{"formula": "Cs3Mn2CrF12", "sg": "Amm2", "xc": "PBEsol", "net magnetic moment [μB/atom]": 0.61}
{"formula": "BaMnF6", "sg": "Cmme", "xc": "r2SCAN", "net magnetic moment [μB/atom]": 0.38}